Calculated properties

Al(CH₃)Br(ads) → AlBr(ads) + CH₃(ads) on mixed-terminated (Al/Sc) Al₃Sc(111) by rev-vdW-DF2 (remark: this method puts whole depositions too far uphill) => reaction energy with each species adsorbed separately 0.38 eV